{"compound": "Li1 P1 S3", "space_group": "C2/m", "system": "(110) slab, film 5.6 angstroms in thickness", "method": "PBE0@PBE", "conduction band minimum below the vacuum level [eV]": 3.55}
{"compound": "Cd3 Hg1 S4", "space_group": "Amm2", "system": "Ag incorporated on the Hg sublattice (Ag_Hg), site fraction 1/4", "method": "DFT (LDA)", "remark": "doubtful: it includes the strain energy of another functional's geometry", "ΔE_sub [eV]": 1.06}
{"compound": "zincblende TiC", "space_group": "F-43m", "system": "(110) slab, film 14.9 angstroms in thickness", "method": "DFT-PBE", "conduction band minimum below the vacuum level [eV]": 3.36}
{"compound": "Mo1 Ti1", "system": "(010) slab, ~12 Å slab cut parallel to the {110} planes of the cubic parent structure", "method": "optB88-vdW", "density of electronic states g(E) within roughly 0.2 eV on either side of the Fermi level [states/eV per atom]": 1.223}
{"compound": "Cd1 Se1 Te1 Zn1", "space_group": "Pmm2", "method": "hybrid DFT (HSE06)", "computed electronic band gap [eV]": 1.38}
{"compound": "Mo1 O4 W1", "space_group": "Cm", "system": "two-dimensional (2D) nanosheet, 3-layer-thick film", "method": "HSEsol", "VBM depth below vacuum [eV]": 7.03}
{"compound": "Al4 As3 P1", "space_group": "P-43m", "system": "neutral H interstitial (H_i), 32-atom supercell", "method": "TPSS", "remark": "doubtful: the moment doesn't fit the electron count, so bands are partly filled on this k-mesh", "computed width of the largest electronic gap close to EF [eV]": 1.218, "computed HOMO-LUMO gap [eV]": 0.000}
{"compound": "Ag", "space_group": "C2/m", "system": "neutral vacancy (V_Ag) (site 2 of 2), 27-atom cell, μi = μi(pure element)", "method": "DFT (LDA)", "remark": "doubtful: it includes the strain energy of another functional's geometry", "formation energy [eV]": 1.23}
{"compound": "C2 Mo1 Si1", "space_group": "P63mc", "system": "(11-20) slab, film 7.8 angstroms in thickness", "method": "DFT-PBE", "density of electronic states g(E) within roughly 0.2 eV on either side of the Fermi level [states/eV per atom]": 0.506}
{"compound": "S3 Sn2 Te1", "space_group": "R-3m", "method": "DFT-PBEsol", "remark": "doubtful", "stiffness matrix element C44 [GPa]": 22.91, "Poisson's ratio νH in the Hill approximation": 0.340, "longitudinal sound velocity vl (polycrystalline) [km s⁻¹]": 3.342, "transverse sound velocity vt of the polycrystalline aggregate [km s⁻¹]": 1.647, "elastic Debye temperature θD [K]": 187.1}
{"compound": "Bi1 Fe2 O6 Ti1", "space_group": "R3", "method": "revPBE", "remark": "not the ground state; doubtful: it includes the strain energy of another functional's geometry", "enthalpy of formation [eV per atom]": -1.51}
{"compound": "pyrite CuS2", "system": "P incorporated on the S sublattice (P_S), site fraction 1/16", "method": "DFT-PBEsol", "unit-cell parameter a [Å]": 5.718, "average distance from the dopant site to its nearest neighbor [Å]": 2.058, "relative change in mean atomic volume [%]": -0.130}
{"compound": "Na3 P1 Se4", "space_group": "P-421c", "method": "revTPSS", "conduction-band effective mass [m0]": 0.49}
{"compound": "As3 Ga2 In2 Sb1", "space_group": "Cm", "method": "PET-OMAD-S (machine-learned potential)", "elastic Debye temperature θD [K]": 240.6}
{"compound": "Al4 Cu1 Ru1", "space_group": "R-3m", "system": "Si incorporated on the Al sublattice (Si_Al) (next to 1 Cu and 3 Ru), site fraction 1/16", "method": "DFT (LDA)", "unit-cell parameter a [Å]": 3.980, "c lattice constant [Å]": 20.48, "average bond length at the dopant site (4 nearest neighbors) [Å]": 2.350, "relative change in mean atomic volume [%]": -1.640}
{"compound": "Mg1 O4 Zn3", "space_group": "P3m1", "system": "Cl incorporated on the O sublattice (Cl_O) (site 1 of 4), site fraction 1/16", "method": "DFT-PBE", "unit-cell parameter a [Å]": 3.337, "c lattice constant [Å]": 10.65, "average bond length at the dopant site (4 nearest neighbors) [Å]": 2.432, "relative change in mean atomic volume [%]": 4.411}